With r2SCAN meta-GGA, we obtain for Se-doped GaAlAs₂ (P-4m2, 1.56% of As sites substituted, 3.4×10²⁰ cm⁻³) (ordered alloy, periodic array of neutral dopants, at the undoped r2SCAN lattice, no spin-orbit coupling) (remark: the same calculation in HSE06 missed its lab check; the sampled k-points may miss some valleys) a blue shift of the absorption edge of the undoped host at the same electron concentration in jellium of 0.309 eV, a m*_opt (undoped host + jellium, same electron concentration) of 0.276 m0 and an unscreened plasma energy E_p of the undoped host with an equal conduction-electron density on a uniform positive background of 1.31 eV.
With r2SCAN meta-GGA, we obtain for Be-doped GaAlAs₂ (P-4m2, 6.25% of Al sites substituted, 6.8×10²⁰ cm⁻³) (ordered alloy, periodic array of neutral dopants, at the undoped r2SCAN lattice, no spin-orbit coupling) (remark: the same calculation in HSE06 missed its lab check) a shift of the absorption edge to higher energy of 0.242 eV, a hole conductivity effective mass of 0.486 m0 and an unscreened Drude plasma energy of 1.39 eV.
With r2SCAN meta-GGA, we obtain for ZnTe (F-43m) with Al on 6.25% of the Zn sites (1.1×10²¹ cm⁻³) (periodic array of neutral dopants, at the undoped r2SCAN+rVV10 lattice, no spin-orbit coupling) (remark: the same calculation in HSE06 missed its lab check; the sampled k-points may miss some valleys) a blue shift of the absorption edge of the undoped host at the same electron concentration in jellium of 0.759 eV, a m*_opt (undoped host + jellium, same electron concentration) of 0.282 m0 and an unscreened plasma energy E_p of the undoped host with an equal conduction-electron density on a uniform positive background of 2.33 eV.
Calculations on MgZnO₂(Pmc21):In_Mg 6.25%, 1.3×10²¹ cm⁻³ (ordered alloy, periodic array of neutral dopants, at the undoped r2SCAN lattice, no spin-orbit coupling) with LAK on r²SCAN geometries (remark: the same calculation in HSE06 missed its lab check) yield an absorption-edge blueshift of the pristine host in the rigid-band approximation (RBA) at equivalent electron doping of 1.094 eV, a rigid-band electron optical effective mass of the undoped host at equal carrier density of 0.505 m0 and an unscreened plasma energy of the undoped host in the rigid-band approximation at the same electron concentration of 1.90 eV.
With HSE06 on r²SCAN geometries, we obtain for bulk ZnSe (F-43m) in which Cu substitutes for 6.25% of the Zn (N_Cu = 1.4×10²¹ cm⁻³) (periodic array of neutral dopants, at the undoped r2SCAN lattice, no spin-orbit coupling) (remark: this method missed its lab check) a Moss–Burstein shift from rigid-band doping of the pure host to the same hole concentration of 0.441 eV, an optical m* (undoped host, RBA, same hole density p) of 0.693 m0 and an unscreened plasma frequency ħω_p (rigid-band model of the undoped host, same hole density) of 1.65 eV.
With r2SCAN meta-GGA, we obtain for GaSb (F-43m) with Si on 1.56% of the Ga sites (2.7×10²⁰ cm⁻³) (periodic array of neutral dopants, at the undoped r2SCAN+rVV10 lattice, no spin-orbit coupling) (remark: the same calculation in HSE06 missed its lab check; the sampled k-points may miss some valleys) a blue shift of the absorption edge of the undoped host at the same electron concentration in jellium of 0.454 eV, a m*_opt (undoped host + jellium, same electron concentration) of 0.152 m0 and an unscreened plasma energy E_p of the undoped host with an equal conduction-electron density on a uniform positive background of 1.58 eV.
Calculations on bulk GaAs (F-43m) in which 3.12% of the arsenic sites are occupied by tin (impurity density 6.9×10²⁰ cm⁻³) (periodic array of neutral dopants, at the undoped r2SCAN lattice, no spin-orbit coupling) with r2SCAN meta-GGA (remark: the same calculation in HSE06 missed its lab check) yield a shift of the absorption edge to higher energy of 0.232 eV.
With HSE06 on r²SCAN geometries, we obtain for GaAlAs2 (P-4m2) with Si on 6.25% of the Al sites (6.8×10²⁰ cm⁻³) (ordered alloy, periodic array of neutral dopants, at the undoped r2SCAN lattice, no spin-orbit coupling) (remark: this method missed its lab check) an absorption-edge blueshift of the pristine host in the rigid-band approximation (RBA) at equivalent electron doping of 0.358 eV, a rigid-band electron optical effective mass of the undoped host at equal carrier density of 0.325 m0 and an unscreened plasma energy of the undoped host in the rigid-band approximation at the same electron concentration of 1.70 eV.
Calculations on bulk InSb (F-43m) in which 6.25% of the indium sites are occupied by zinc (impurity density 9.0×10²⁰ cm⁻³) (periodic array of neutral dopants, at the undoped r2SCAN+rVV10 lattice, no spin-orbit coupling) with LAK on r²SCAN geometries (remark: the same calculation in HSE06 missed its lab check) yield a shift of the absorption edge to higher energy of 0.580 eV, a hole conductivity effective mass of 0.407 m0 and an unscreened Drude plasma energy of 1.75 eV.
With LAK on r²SCAN geometries, we obtain for ZnO (P63mc) with Mo on 1.39% of the Zn sites (5.9×10²⁰ cm⁻³) (periodic array of neutral dopants, at the undoped r2SCAN lattice, site symmetry 3m, no spin-orbit coupling) (remark: the same calculation in HSE06 missed its lab check) an absorption-edge blueshift of the pristine host in the rigid-band approximation (RBA) at equivalent electron doping of 1.319 eV, a rigid-band electron optical effective mass of the undoped host at equal carrier density of 0.469 m0 and an unscreened plasma energy of the undoped host in the rigid-band approximation at the same electron concentration of 1.86 eV.
With r2SCAN meta-GGA, we obtain for bulk ZnTe (F-43m) in which Na substitutes for 6.25% of the Zn (N_Na = 1.1×10²¹ cm⁻³) (periodic array of neutral dopants, at the undoped r2SCAN+rVV10 lattice, no spin-orbit coupling) (remark: the same calculation in HSE06 missed its lab check) a Moss–Burstein shift from rigid-band doping of the pure host to the same hole concentration of 0.454 eV, an optical m* (undoped host, RBA, same hole density p) of 0.543 m0 and an unscreened plasma frequency ħω_p (rigid-band model of the undoped host, same hole density) of 1.68 eV.
With LAK on r²SCAN geometries, we obtain for bulk GaSb (F-43m) in which Si substitutes for 6.25% of the Sb (N_Si = 1.1×10²¹ cm⁻³) (periodic array of neutral dopants, at the undoped r2SCAN+rVV10 lattice, no spin-orbit coupling) (remark: the same calculation in HSE06 missed its lab check) a shift of the absorption edge to higher energy of 0.696 eV, a hole conductivity effective mass of 0.359 m0 and an unscreened Drude plasma energy of 2.05 eV.
With LAK on r²SCAN+rVV10 geometries, we obtain for γ-InSe (R3m) with P on 2% of the Se sites (3.4×10²⁰ cm⁻³) (bulk layered crystal, periodic array of neutral dopants, site beside 3 In (in its layer's lower half, along z), at the undoped r2SCAN+rVV10 lattice, site symmetry 3m, no spin-orbit coupling) (remark: the same calculation in HSE06 missed its lab check; another form is close in energy, and other methods may prefer it) a shift of the absorption edge to higher energy of 0.369 eV, a hole conductivity effective mass of 0.519 m0 and an unscreened Drude plasma energy of 0.950 eV.
With HSE06 on r²SCAN+rVV10 geometries, we obtain for γ-InSe (R3m) with 3.12 at.% of the Se sublattice occupied by Cl (5.3×10^20 cm^-3) (bulk layered crystal, periodic array of neutral dopants, site beside 3 In (in its layer's upper half, along z), at the undoped r2SCAN+rVV10 lattice, no spin-orbit coupling) (remark: this method missed its lab check; the sampled k-points may miss some valleys) a blue shift of the absorption edge of the undoped host at the same electron concentration in jellium of 0.901 eV, a m*_opt (undoped host + jellium, same electron concentration) of 0.328 m0 and an unscreened plasma energy E_p of the undoped host with an equal conduction-electron density on a uniform positive background of 1.49 eV.
Calculations on Zn₂SnO₄ (P₄₁₂₂) with Cl at 1.5×10²¹ cm⁻³ on 3.12% of O sites (periodic array of neutral dopants, site beside 3 Zn and 1 Sn, at the undoped r2SCAN lattice, site symmetry 1, no spin-orbit coupling) with LAK on r²SCAN geometries (remark: the same calculation in HSE06 missed its lab check) yield an absorption-edge blueshift of the pristine host in the rigid-band approximation (RBA) at equivalent electron doping of 1.357 eV, a rigid-band electron optical effective mass of the undoped host at equal carrier density of 0.466 m0 and an unscreened plasma energy of the undoped host in the rigid-band approximation at the same electron concentration of 2.14 eV.
With LAK on r²SCAN geometries, we obtain for P6_3mc AlN with a substitutional O_N concentration of 6.7×10²⁰ cm⁻³ (1.39% of N sites) (periodic array of neutral dopants, at the undoped r2SCAN lattice, no spin-orbit coupling) (remark: the same calculation in HSE06 missed its lab check) an absorption-edge blueshift of the pristine host in the rigid-band approximation (RBA) at equivalent electron doping of 0.801 eV, a rigid-band electron optical effective mass of the undoped host at equal carrier density of 0.456 m0 and an unscreened plasma energy of the undoped host in the rigid-band approximation at the same electron concentration of 1.42 eV.
With HSE06 on r²SCAN geometries, we obtain for Se-doped GaAlAs₂ (P-4m2, 3.12% of As sites substituted, 6.8×10²⁰ cm⁻³) (ordered alloy, periodic array of neutral dopants, at the undoped r2SCAN lattice, no spin-orbit coupling) (remark: this method missed its lab check) an absorption-edge blueshift of the pristine host in the rigid-band approximation (RBA) at equivalent electron doping of 0.358 eV, a rigid-band electron optical effective mass of the undoped host at equal carrier density of 0.325 m0 and an unscreened plasma energy of the undoped host in the rigid-band approximation at the same electron concentration of 1.70 eV.
With r2SCAN meta-GGA, we obtain for bulk ZnTe (F-43m) in which 3.12% of the tellurium sites are occupied by nitrogen (impurity density 5.6×10²⁰ cm⁻³) (periodic array of neutral dopants, at the undoped r2SCAN+rVV10 lattice, no spin-orbit coupling) (remark: the same calculation in HSE06 missed its lab check) a Moss–Burstein shift from rigid-band doping of the pure host to the same hole concentration of 0.290 eV, an optical m* (undoped host, RBA, same hole density p) of 0.522 m0 and an unscreened plasma frequency ħω_p (rigid-band model of the undoped host, same hole density) of 1.21 eV.
With r2SCAN meta-GGA, we obtain for bulk GaSb (F-43m) in which 3.12% of the antimony sites are occupied by selenium (impurity density 5.5×10²⁰ cm⁻³) (periodic array of neutral dopants, at the undoped r2SCAN+rVV10 lattice, no spin-orbit coupling) (remark: the same calculation in HSE06 missed its lab check) an absorption-edge blueshift of the pristine host in the rigid-band approximation (RBA) at equivalent electron doping of 0.592 eV, a rigid-band electron optical effective mass of the undoped host at equal carrier density of 0.171 m0 and an unscreened plasma energy of the undoped host in the rigid-band approximation at the same electron concentration of 2.11 eV.
With LAK on r²SCAN geometries, we obtain for rutile GeO₂ (P42/mnm) doped with Ta on 2.08% of the Ge sites (7.5×10²⁰ cm⁻³) (periodic array of neutral dopants, at the undoped r2SCAN lattice, no spin-orbit coupling) (remark: the same calculation in HSE06 missed its lab check; dopant states pin the Fermi level, so the carrier count is an estimate) an absorption-edge blueshift of the pristine host in the rigid-band approximation (RBA) at equivalent electron doping of 0.143 eV, a rigid-band electron optical effective mass of the undoped host at equal carrier density of 0.290 m0 and an unscreened plasma energy of the undoped host in the rigid-band approximation at the same electron concentration of 0.377 eV.
With r2SCAN meta-GGA, we obtain for C-doped GaAlAs₂ (P-4m2, 1.4×10²¹ cm⁻³, 6.25% of As sites substituted) (ordered alloy, periodic array of neutral dopants, at the undoped r2SCAN lattice, no spin-orbit coupling) (remark: the same calculation in HSE06 missed its lab check) a shift of the absorption edge to higher energy of 0.187 eV, a hole conductivity effective mass of 0.526 m0 and an unscreened Drude plasma energy of 1.89 eV.
With LAK on r²SCAN geometries, we obtain for MgZnO₂(Pmc21):Al_Mg 6.25%, 1.3×10²¹ cm⁻³ (ordered alloy, periodic array of neutral dopants, at the undoped r2SCAN lattice, no spin-orbit coupling) (remark: the same calculation in HSE06 missed its lab check) an absorption-edge blueshift of the pristine host in the rigid-band approximation (RBA) at equivalent electron doping of 1.094 eV, a rigid-band electron optical effective mass of the undoped host at equal carrier density of 0.505 m0 and an unscreened plasma energy of the undoped host in the rigid-band approximation at the same electron concentration of 1.90 eV.
Calculations on bulk InSb (F-43m) in which 6.25% of the indium sites are occupied by magnesium (impurity density 9.0×10²⁰ cm⁻³) (periodic array of neutral dopants, at the undoped r2SCAN+rVV10 lattice, no spin-orbit coupling) with r2SCAN meta-GGA (remark: the same calculation in HSE06 missed its lab check) yield a Moss–Burstein shift from rigid-band doping of the pure host to the same hole concentration of 0.615 eV, an optical m* (undoped host, RBA, same hole density p) of 0.400 m0 and an unscreened plasma frequency ħω_p (rigid-band model of the undoped host, same hole density) of 1.76 eV.
Calculations on the P63mc phase of GaN incorporating 1.2×10²¹ Zr atoms per cm³ in place of 2.78% of its Ga atoms (periodic array of neutral dopants, at the undoped r2SCAN lattice, no spin-orbit coupling) with HSE06 on r²SCAN geometries (remark: this method missed its lab check) yield an absorption-edge blueshift of the pristine host in the rigid-band approximation (RBA) at equivalent electron doping of 1.528 eV, a rigid-band electron optical effective mass of the undoped host at equal carrier density of 0.446 m0 and an unscreened plasma energy of the undoped host in the rigid-band approximation at the same electron concentration of 1.94 eV.
Calculations on bulk GaSb (F-43m) in which Si substitutes for 6.25% of the Ga (N_Si = 1.1×10²¹ cm⁻³) (periodic array of neutral dopants, at the undoped r2SCAN+rVV10 lattice, no spin-orbit coupling) with TASK on r²SCAN geometries (remark: the same calculation in HSE06 missed its lab check) yield an absorption-edge blueshift of the pristine host in the rigid-band approximation (RBA) at equivalent electron doping of 0.775 eV, a rigid-band electron optical effective mass of the undoped host at equal carrier density of 0.204 m0 and an unscreened plasma energy of the undoped host in the rigid-band approximation at the same electron concentration of 2.73 eV.